Calculated properties

PBEsol+DMFT predicts that In1 Pd6 Sb1 (P-6m2) has a highest long-lived on-site d-electron moment in the paramagnetic (PM) phase of 0.016 μ_B, a largest instantaneous d-shell magnetic moment of 0.678 μ_B and a mass enhancement m*/m of 1.035. PBEsol+DMFT gives FeF4 (Cmmm) (remark: not the ground state) a highest long-lived on-site d-electron moment in the paramagnetic (PM) phase of 3.922 μ_B and a largest instantaneous d-shell magnetic moment of 4.017 μ_B. PBEsol+DMFT gives Mo1 Ta5 (P4/mmm) a highest long-lived on-site d-electron moment in the paramagnetic (PM) phase of 0.102 μ_B, a largest instantaneous d-shell magnetic moment of 1.717 μ_B and a mass enhancement m*/m of 1.020. PBEsol+DMFT gives K2PdS2 (Cmc21) a highest long-lived on-site d-electron moment in the paramagnetic (PM) phase of 0.027 μ_B and a largest instantaneous d-shell magnetic moment of 0.789 μ_B. PBEsol+DMFT gives Ga3 Hf1 Nb3 Ti3 Zr2 (Cmm2) a highest long-lived on-site d-electron moment in the paramagnetic (PM) phase of 0.173 μ_B, a largest instantaneous d-shell magnetic moment of 1.752 μ_B and a mass enhancement m*/m of 1.110. PBEsol+DMFT gives Hf1 O4 Sc1 Ti2 (P2/m) a highest long-lived on-site d-electron moment in the paramagnetic (PM) phase of 0.632 μ_B, a largest instantaneous d-shell magnetic moment of 1.654 μ_B and a mass enhancement m*/m of 1.535. PBEsol+DMFT gives Ge1 Ta1 Ti1 (P4/nmm) a highest long-lived on-site d-electron moment in the paramagnetic (PM) phase of 0.197 μ_B, a largest instantaneous d-shell magnetic moment of 1.650 μ_B and a mass enhancement m*/m of 1.183. PBEsol+DMFT predicts that S4 Ti5 (I4/m) has a highest long-lived on-site d-electron moment in the paramagnetic (PM) phase of 0.193 μ_B, a largest instantaneous d-shell magnetic moment of 1.623 μ_B and a mass enhancement m*/m of 1.243. PBEsol+DMFT gives Cu4 Fe1 S4 (I-42m) a highest long-lived on-site d-electron moment in the paramagnetic (PM) phase of 2.821 μ_B and a largest instantaneous d-shell magnetic moment of 3.021 μ_B. PBEsol+DMFT gives Al2 Pt1 Ru1 (P4/mmm) a highest long-lived on-site d-electron moment in the paramagnetic (PM) phase of 0.000 μ_B, a largest instantaneous d-shell magnetic moment of 1.360 μ_B and a mass enhancement m*/m of 1.062. PBEsol+DMFT predicts that dimanganese nitride (P63/mmc) (biaxially strained by +3.6% in the (0001) plane, cell otherwise fixed) has a highest long-lived on-site d-electron moment in the paramagnetic (PM) phase of 0.628 μ_B, a largest instantaneous d-shell magnetic moment of 2.171 μ_B and a mass enhancement m*/m of 1.773. PBEsol+DMFT gives Li3 Ru1 (P63/mmc) a highest long-lived on-site d-electron moment in the paramagnetic (PM) phase of 0.499 μ_B, a largest instantaneous d-shell magnetic moment of 1.433 μ_B and a mass enhancement m*/m of 1.612. PBEsol+DMFT predicts that Al1 Co4 Ti3 (Im-3m) has a highest long-lived on-site d-electron moment in the paramagnetic (PM) phase of 0.388 μ_B, a largest instantaneous d-shell magnetic moment of 1.608 μ_B and a mass enhancement m*/m of 1.609. PBEsol+DMFT predicts that N5 V2 W3 (P-6m2) has a highest long-lived on-site d-electron moment in the paramagnetic (PM) phase of 0.156 μ_B, a largest instantaneous d-shell magnetic moment of 1.729 μ_B and a mass enhancement m*/m of 1.144. PBEsol+DMFT gives Ge1 Ir1 Ti1 (F-43m) a highest long-lived on-site d-electron moment in the paramagnetic (PM) phase of 0.256 μ_B, a largest instantaneous d-shell magnetic moment of 1.561 μ_B and a mass enhancement m*/m of 1.130. PBEsol+DMFT predicts that Al1 Nb1 Ta1 (I4mm) has a highest long-lived on-site d-electron moment in the paramagnetic (PM) phase of 0.151 μ_B, a largest instantaneous d-shell magnetic moment of 1.739 μ_B and a mass enhancement m*/m of 1.059. PBEsol+DMFT predicts that Ca2RhCuGa (Imm2) (at 2 GPa) has a highest long-lived on-site d-electron moment in the paramagnetic (PM) phase of 0.038 μ_B, a largest instantaneous d-shell magnetic moment of 1.026 μ_B and a mass enhancement m*/m of 1.026. PBEsol+DMFT predicts that MnNi7 (Fm-3m) has a highest long-lived on-site d-electron moment in the paramagnetic (PM) phase of 3.582 μ_B and a largest instantaneous d-shell magnetic moment of 3.731 μ_B. PBEsol+DMFT predicts that Au1 Pd1 Sb2 (P-3m1) has a highest long-lived on-site d-electron moment in the paramagnetic (PM) phase of 0.014 μ_B, a largest instantaneous d-shell magnetic moment of 0.726 μ_B and a mass enhancement m*/m of 1.006. PBEsol+DMFT gives Al6 Ti1 Zr1 (P-6m2) a highest long-lived on-site d-electron moment in the paramagnetic (PM) phase of 0.196 μ_B, a largest instantaneous d-shell magnetic moment of 1.674 μ_B and a mass enhancement m*/m of 1.072. PBEsol+DMFT predicts that Hf5 Pd1 (P4/mmm) has a highest long-lived on-site d-electron moment in the paramagnetic (PM) phase of 0.021 μ_B, a largest instantaneous d-shell magnetic moment of 0.795 μ_B and a mass enhancement m*/m of 1.001. PBEsol+DMFT predicts that Au1 Cr1 Zr2 (Fm-3m) (using the Zr2MoAu cell parameters) has a highest long-lived on-site d-electron moment in the paramagnetic (PM) phase of 1.566 μ_B, a largest instantaneous d-shell magnetic moment of 2.521 μ_B and a mass enhancement m*/m of 1.978. PBEsol+DMFT gives full-Heusler MnFe2Si (under +2.4% shear between [110] and [001]) a highest long-lived on-site d-electron moment in the paramagnetic (PM) phase of 2.697 μ_B and a largest instantaneous d-shell magnetic moment of 3.035 μ_B. PBEsol+DMFT gives F1 Mn1 Te1 (P3m1) (remark: not the ground state) a highest long-lived on-site d-electron moment in the paramagnetic (PM) phase of 4.786 μ_B and a largest instantaneous d-shell magnetic moment of 4.810 μ_B. PBEsol+DMFT gives PtMnSe4 (P2/m) (remark: not the ground state) a highest long-lived on-site d-electron moment in the paramagnetic (PM) phase of 3.501 μ_B and a largest instantaneous d-shell magnetic moment of 3.699 μ_B. PBEsol+DMFT predicts that As1 Nb3 (Pm-3n) has a highest long-lived on-site d-electron moment in the paramagnetic (PM) phase of 0.061 μ_B, a largest instantaneous d-shell magnetic moment of 1.723 μ_B and a mass enhancement m*/m of 1.100. PBEsol+DMFT gives La2YTi (Pmmm) a highest long-lived on-site d-electron moment in the paramagnetic (PM) phase of 0.504 μ_B, a largest instantaneous d-shell magnetic moment of 1.741 μ_B and a mass enhancement m*/m of 1.173. PBEsol+DMFT gives Br1 Cl5 K2 Mn1 (I4mm) a highest long-lived on-site d-electron moment in the paramagnetic (PM) phase of 3.270 μ_B and a largest instantaneous d-shell magnetic moment of 3.479 μ_B. PBEsol+DMFT gives NbCoSi (P-62m) a highest long-lived on-site d-electron moment in the paramagnetic (PM) phase of 0.234 μ_B, a largest instantaneous d-shell magnetic moment of 1.731 μ_B and a mass enhancement m*/m of 1.331. PBEsol+DMFT gives HfTi2N (Cmmm) a highest long-lived on-site d-electron moment in the paramagnetic (PM) phase of 0.063 μ_B, a largest instantaneous d-shell magnetic moment of 1.572 μ_B and a mass enhancement m*/m of 1.116. PBEsol+DMFT predicts that Fe2 Hg1 Mg1 N2 Ni4 (I4/mmm) has a highest long-lived on-site d-electron moment in the paramagnetic (PM) phase of 2.063 μ_B and a largest instantaneous d-shell magnetic moment of 2.421 μ_B. PBEsol+DMFT gives B2 Co3 Sc1 (P6/mmm) a highest long-lived on-site d-electron moment in the paramagnetic (PM) phase of 0.129 μ_B, a largest instantaneous d-shell magnetic moment of 1.410 μ_B and a mass enhancement m*/m of 1.296.